DFT (PBE) gives TiSiO4 (space group P321) a formation enthalpy of -2.84 eV per atom.
MACE-MPA-0 (machine-learned potential) gives Ge₂Si₄VW₂ (space group Cm, No. 8) a transverse wave speed cT in a polycrystalline solid of 4.130 km/s and a Debye temperature (elastic) of 565.8 K.